## W2LuLiO8 (No. 13)
HSE06 hybrid DFT results
calculated minimum direct band gap: 5.24 eV
calculated E_gap with SO coupling: 5.10 eV
calculated SOC-corrected minimum direct gap: 5.22 eV

## AgSb(PO4)2 (P-3)
HSE06 hybrid DFT results
calculated minimum direct band gap: 4.15 eV
calculated E_gap with SO coupling: 4.02 eV
calculated SOC-corrected minimum direct gap: 4.02 eV

## Pt4BiSr4O11 (No. 2)
HSE06 hybrid DFT results
calculated minimum direct band gap: 0.78 eV

## Zn2BiK3O6 (No. 12)
HSE06 hybrid DFT results
calculated minimum direct band gap: 3.05 eV
calculated E_gap with SO coupling: 2.93 eV
calculated SOC-corrected minimum direct gap: 3.08 eV

## Li5SbO4 (No. 11)
HSE06 hybrid DFT results
calculated minimum direct band gap: 4.43 eV
calculated E_gap with SO coupling: 4.08 eV
calculated SOC-corrected minimum direct gap: 4.42 eV

## Ca2NiN2 (I4/mmm)
GW (G0W0 from r2SCAN) results
calculated minimum direct band gap: 2.15 eV
calculated E_gap with SO coupling: 1.83 eV
QP weight at the VBM: 0.68
quasiparticle renormalization factor Z at the CBM: 0.67

## SnCr2MnO6 (No. 146)
HSE06 hybrid DFT results
calculated minimum direct band gap: 3.37 eV
calculated E_gap with SO coupling: 3.33 eV

## C6H6N6O3 (No. 11)
HSE06 hybrid DFT results
calculated minimum direct band gap: 3.27 eV
calculated E_gap with SO coupling: 3.27 eV

## HfGeS4 (No. 36)
HSE06 hybrid DFT results
calculated minimum direct band gap: 1.62 eV
calculated E_gap with SO coupling: 1.51 eV
calculated SOC-corrected minimum direct gap: 1.62 eV

## SrBi(BF4)F6 (P21/c)
HSE06 hybrid DFT results
calculated minimum direct band gap: 4.95 eV
calculated E_gap with SO coupling: 4.99 eV
calculated SOC-corrected minimum direct gap: 4.99 eV

## C12H18Au2CuN6 (P21)
r2SCAN+rVV10 results
calculated minimum direct band gap: 1.72 eV
calculated E_gap with SO coupling: 1.67 eV

## BaPb5S6 (C2/m)
HSE06 hybrid DFT results
calculated minimum direct band gap: 1.56 eV
calculated E_gap with SO coupling: 1.07 eV
calculated SOC-corrected minimum direct gap: 1.07 eV